First-principles data

Task: estimate the HSE06 ΔSCF on r²SCAN+rVV10 geometries result for a Si atom (bonded to 2 H, and to O and Al of the surface) of intact adsorbed SiH2 on bare (0001) surface of α-Al2O3 (surface concentration Γ = 0.73 nm⁻²) (remark: not checked against measurements; at best metastable, as a reacted form is lower).
Answer: EB(Si 2p3/2) − EB(Si 2p3/2 of Si bonded to 2 H in gas-phase SiH2) -2.90 eV

Q: What does LAK ΔSCF on r²SCAN geometries give for an O atom (of a hydroxyl; neighbours Ga at 1.91 Å (which has 4 O), Ga at 2.27 Å (6 O), In at 2.59 Å (6 O); H at 0.994 Å; 0.99 Å from the defect) at an O vacancy holding two H (charge +2; as one H on metal and a hydroxyl; the missing O was bonded to 2 In and 1 Ga; nearest metals Ga at 1.9 Å, In at 2.3 Å, In at 2.4 Å, In at 3.4 Å and Ga at 3.5 Å) in a-In-Ga-O (cation ratio In:Ga = 1:2) (remark: a learned potential made the glass; includes a lasting rearrangement of the glass; without the cell's charged background, about 0.2 eV higher per unit of positive charge)?
A: The O 1s core-level shift (CLS) from the mean O binding energy in the pristine film is 1.23 eV.

Q: What does DFT-PBEsol give for the band of the O-H stretch of hydrogen-bonded OH bonded to Si (one mode per cell) at the reacting site before the step Hf-O-H* + SiMe3(NMe2) → Hf-O-SiMe3* + HNMe2 (earlier: HfCl4 binds at O-H and loses Cl as HCl, then H2O replaces the grafted group's Cl with OH, releasing HCl (three times)) on (101)-oriented alpha-cristobalite SiO2 with 4.9 Q3 Si-OH surface sites per nm² (computational cell 1.6 nm² in area) (remark: not checked against measurements)?
A: The integrated IR absorption intensity per cell, polarised along the surface normal is 240 km/mol.

Task: estimate the DFT (LDA) result for tetragonal (P42/nmc) ZrO2:Sc with Sc at a cation-site fraction of 12.5% and compensating V_O at an O-site fraction of 3.12% (epitaxially strained to the (001) plane of the polar phase at 0% biaxial strain, in its own lowest-energy orientation, single Zr28Sc4O62 SQS) (remark: not checked against measurements).
Answer: shortest pseudocubic lattice parameter 5.012 Å, intermediate pseudocubic lattice parameter 5.025 Å and long-axis lattice parameter of the pseudocubic cell 5.148 Å

Q: What does DFT-PBEsol give for a superlattice built from repeated rutile TiO2/HfO2 (101) bilayers (1 and 3 cation planes in turn, stress-free, space group Pc, the ideal rutile cell's axes, single domain at 0 K and fixed strain) (remark: the same calculation in r2SCAN+rVV10 missed its lab check; the cell is polar, so this may be a frozen ferroelectric's response; undoped rutile TiO2 comes out much too soft)?
A: The average static dielectric constant is 33.1, the static k value (out of plane) is 36.0, the static κ along the a axis is 29.2, the εb(0) is 34.4 and the static dielectric constant along c is 35.7.

Task: estimate the r²SCAN+rVV10 result for the reaction SnH3* + H* → SnH2* + H2(g) (elimination from an adsorbed fragment; the group's H leaves with the other site's H) at the two atoms of one dimer (Si-SnH3 and Si-H) on otherwise H-covered Si(001)-2×1 (2.36 nm² cell).
Answer: zero-point correction to the activation barrier -0.10 eV

Task: estimate the RPBE//rev-vdW-DF2 result for the dissociation of adsorbed HCOOH into adsorbed COOH and H on CO-precovered Ru(10-15) (8.9 CO per nm²) (slab area 1.35 × 10⁻¹⁴ cm² per cell) (remark: the layer rearranges into a higher form than its reference, and a lower one may exist; the barrier may be too high, as the path starts above the reactants' lowest state; the search may have missed a lower arrangement of the layer).
Answer: activation energy of the reverse reaction from the separately adsorbed products 0.72 eV

Task: estimate the DFT-HSE06 result for interstitial Ti in ZrSiO4 in I41/amd (with the pure elements as reservoirs) (remark: a lower state may be missing; a hybrid suits this metal reservoir poorly; not checked against measurements).
Answer: E_form (EF at midgap) 0.55 eV, energetically most favorable charge state, Fermi level halfway between VBM and CBM 3 e, formation energy (charge +4, Fermi level at VBM) -11.17 eV, formation energy (charge +3, Fermi level at VBM) -9.14 eV, formation energy (charge +2, Fermi level at VBM) -5.78 eV and formation energy (charge +1, Fermi level at VBM) -1.21 eV

Q: What does DFT-HSE06 give for Sc on Hf's site next to interstitial Cu in monoclinic HfO2 in P21/c (charge -1, spin 1/2, about C1 symmetry, nucleus: Hf with 7 O at 2.03 to 2.28 Å, 4.35 Å from the atom with the most spin) (remark: this charge is never the stable one)?
A: The Voronoi spin population of the atom is 0.018 electrons, the integrated s spin density inside the atomic PAW sphere is 0.001 electrons, the p contribution to the site's PAW-sphere spin magnetisation is 0.001 electrons and the integrated d spin density inside the atomic PAW sphere is 0.017 electrons.

Q: What does r²SCAN+rVV10 give for the band of the in-plane vibration of H bonded to three Rh (the lower in wavenumber of 2 such; one mode per cell) at the reacting site after the step SiH2Cl* → SiH2* + Cl* (earlier: SiH2Cl2 dissociates at its bond to Cl) on bare (111)-oriented Rh (computational cell 1.0 nm² in area) (remark: not checked against measurements; the product may have lower forms)?
A: The integrated IR absorption intensity per cell, polarised along the surface normal is 0.0 km/mol.

Q: What does DFT-r2SCAN give for an O atom (bonded to 3 In and 1 Ga; 2.59 Å from the defect) at an O vacancy (charge +2; the missing O was bonded to 1 In, 2 Ga and 1 Zn; nearest metals In at 2.3 Å, Ga at 2.3 Å, Ga at 2.4 Å, Zn at 2.9 Å and Ga at 3.0 Å) in In-Ga-Zn oxide (amorphous, 3:2:1 metal atomic ratio) (remark: not checked against measurements; a learned potential made the glass; without the cell's charged background, about 0.2 eV higher per unit of positive charge; with the core hole its sign may differ)?
A: The O 1s binding energy shift in the initial-state approximation, relative to the O mean in the pristine film is 0.85 eV and the initial-state oxygen 1s core-electron binding energy minus that of the same atom without the defect is 0.31 eV.

Task: estimate the LAK on r²SCAN geometries result for a Zn atom (bonded to 4 O; 2.90 Å from the defect) (the higher in coupling of 2 such) at interstitial H (charge -1; as H on metal; nearest metals Zn at 1.6 Å, Zn at 1.8 Å, Ga at 2.8 Å, Zn at 2.9 Å and Zn at 2.9 Å) in a-Ga-Zn-O (cation ratio Ga:Zn = 1:1) (remark: such values missed their lab check; a learned potential made the glass; usually not the lowest form at this charge; the sign means little, as η is near 1).
Answer: C_Q (e²qQ/h) of ⁶⁷Zn 30.3 MHz